{"formula": "Ag_3 cluster on Si(111):H with each top-layer Si atom bonded to one H", "case": "most stable configuration found, no reaction with the surface", "xc": "DFT (PBEsol)", "remark": "the same calculation in r2SCAN+rVV10 missed its lab check", "energy gain per atom on clustering of isolated adatoms (positive if clustering is favorable) [eV]": 0.65, "ΔE for detaching one adatom to infinite separation on the surface [eV]": 1.04, "formation energy per atom with respect to bulk metal [eV]": 1.51, "per-atom atomisation energy of the adsorbed cluster into gas-phase atoms, leaving the clean slab [eV]": 1.58}
{"formula": "an isolated pair of neutral Mg and Rb atoms", "case": "lowest electronic state found, classical scattering by the repulsive part of the potential, by centre-of-mass energy", "xc": "scalar-relativistic r2SCAN", "remark": "not checked against measurements", "σm at 100 eV [Å²]": 3.74, "σm at 300 eV [Å²]": 2.00, "σm at 1000 eV [Å²]": 0.972, "σm at 3000 eV [Å²]": 0.441}
{"formula": "HCOOH* → CHOH* + O* on Mo(110) already carrying 5.3 × 10¹⁴ Cl adatoms/cm²", "case": "in-plane cell area 1.12 nm²", "xc": "harmonic transition-state theory on r2SCAN+rVV10//rev-vdW-DF2", "remark": "the same calculation in rev-vdW-DF2 missed its lab check on clean surfaces' barriers; the barrier may be too high, as the path starts above the reactants' lowest state; the layer rearranges into a higher form than its reference, and a lower one may exist; any barrier to entering the layer is left out", "base-10 logarithm of the reaction probability per incident gas molecule at 300 °C, if not blocked by the layer": 0.0}
{"formula": "bare Mo(110) versus α-cristobalite SiO2(101) with 4.9 NH2 per nm²", "case": "initial uptake of MoCl5 after the inhibitor aniline (100 Pa; a layer with a one-molecule gap in each cell wherever it stays), precursor gas at 10 Pa", "xc": "transition-state theory on rev-vdW-DF2//r2SCAN+rVV10 (no better than guessing on published processes)", "remark": "this method missed its lab check on sticking probabilities; first steps on ideal surfaces, not a film's selectivity; the slab has a lower form; this approach missed its lab check on selectivity; uptake on Mo(110) may be too high", "log10 of the uptake rate on Mo(110) over that on aminated cristobalite (250 °C)": 0.0, "log10 of the uptake rate on Mo(110) over that on aminated cristobalite (400 °C)": 0.1, "log10 of the uptake rate on Mo(110) over that on aminated cristobalite (550 °C)": 0.7}